First-principles data

Task: estimate the PET-MAD-S 1.6 (machine-learned potential) result for the (100) surface of Ga4AlP5 (space group Imm2) (5.8 Å film).
Answer: surface energy 0.96 J m-2